Computed values

formula	symmetry	functional	result
rhombohedral V8W3Al	R3m	r²SCAN	average partial charge on vanadium by Bader partitioning 0.21 e; average partial charge on tungsten by Bader partitioning -0.75 e; average partial charge on aluminum by Bader partitioning 0.59 e
monoclinic Fe3Pd8	C2/m	r²SCAN	shortest Pd–Pd distance 2.66 Å; nearest-neighbour Fe–Pd distance 2.67 Å
monoclinic OsOF4	P21/c	r2SCAN + SOC	valence-band spin-splitting energy 0.00 meV; coefficient α of the SOC-induced valence-band spin splitting 0.00 eV Å; magnitude of the conduction-band spin splitting 0.00 meV; linear spin-splitting coefficient of the conduction band 0.00 eV Å
orthorhombic Ti2MoFe	Pmma	r²SCAN	(ρλ)_max (worst transport axis) 47.3 ×10⁻¹⁶ Ω m²